First-principles data

crystal	symmetry	functional	remark	calculated band gap Eg [eV]
Cu4MnPd5	P4/mmm	DFT-r2SCAN	-	0.00
Br6CsIn5	C2/m	DFT-HSE06	-	2.11
CaGeO5Sn	C2/c	DFT-HSE06	-	4.52
Sm2CoMnO6	P21/c	DFT-HSE06	4f levels left out	2.58